Compound	Symmetry	Case	Functional	Result
delafossite-type CuTaN2	-	-	r2SCAN	net spin moment 0.00 Bohr magnetons per atom
SrMgAu2	Fm-3m	-	PBE	V/N 23.9 Å³/atom
YMgPd2	Fm-3m	compare: mixture	PBEsol against the same mixture	formation energy with respect to competing phases (PBEsol) 22 meV/atom
CuZnVSe4	I-4	-	r2SCAN+rVV10	V/N 22.6 Å³/atom
Cs3RbTe4	Pmc21	-	HSE06	computed band gap 1.78 eV
K3HgCl3	Pm-3m	-	r2SCAN+rVV10	formation energy per atom -1.50 eV per atom
NbSCl3	C2/c	-	r2SCAN+rVV10	calculated density 3.14 g/cc; formation energy ΔEcp relative to the most competing phases 21 meV/atom; cohesive energy per atom 4.19 eV per atom
Pb2OsBr6	P21/c	-	HSE06	computed minimum direct band gap 2.04 eV
NaGe2N3	Imm2	-	r2SCAN	V/N 12.2 Å³/atom
PaTcP	P63/mmc	-	PBEsol, harmonic	softest optical mode frequency at q = 0 in GGA-PBEsol (negative if unstable) 80 cm⁻¹; PBEsol maximum zone-center phonon frequency without the nonanalytic term 367 cm⁻¹; PBEsol-calculated frequency of the lowest-lying cell-doubling phonon (negative for an unstable mode) -107 cm⁻¹; PBEsol frequency of the most unstable phonon mode (negative, or 0 if no mode is unstable) -107 cm⁻¹; PBEsol highest phonon frequency ω_max 383 cm⁻¹
ZnMnTc2O6	R3	-	r2SCAN+U	net spin moment 0.50 Bohr magnetons per atom
NaMn2O4	Imma	-	r2SCAN+U	calculated density 4.18 g/cc